DFT results

* double perovskite Ba2ZnMoO6, -1.5% (001) biaxial strain: GGA-PBEsol mean atomic volume 13 Å3/atom